Task: estimate the TASK result for Ba2PbTi3O9 (space group P3m1) (remark: doubtful).
Answer: hole mass (harmonic mean over directions) 1.650 m_e

Q: What does GGA-PBEsol give for ordered YAl0.5In0.5N2 (space group Pmm2)?
A: The highest zone-centre vibration of the computed cell is 622.9 cm⁻¹.

Task: estimate the r²SCAN result for ordered Ge0.5Si0.5O2 (space group C2221).
Answer: volume 14.3 Å³/atom

Q: What does PET-OMat-S (machine-learned potential) give for Ta2VMn3Sn2 (space group Amm2)?
A: The energy of formation is 0.07 eV/atom.